Ru [P63/mmc], Zn_Ru at an edge ⟨a⟩ dislocation with a prismatic glide plane, Burgers vector 1/3⟨11-20⟩, line along [0001], glide plane (1-100), one defect per 8.5 Å of line
functional: DFT (PBEsol)
Zn nearest-neighbour distance in bulk: 2.65 Å
Löwdin charge of Zn in the bulk: 1.04 e